orthorhombic RbH2SeI (Pmma, No. 51); r²SCAN+rVV10; occupied I 5p band center relative to the valence band maximum: -0.59 eV
triclinic C12H11Br2HgN3O2 (P-1, No. 2); r²SCAN+rVV10; energy above hull (E_hull): 263 meV/atom; cohesive energy (E_coh): 4.75 eV per atom; D_calc: 2.75 g/cm3; formation energy with SOC: -0.170 eV per atom
Zr2CuAs (P21/m); DFT (r2SCAN); elastic constant C46: -14.6 GPa
monoclinic Sr2NiRhO6 (P21/c, No. 14); r²SCAN+U; mean Ni spin moment together with the spin it induces in its surroundings: 2 μB; mean Rh spin moment together with the spin it induces in its surroundings: 3 μB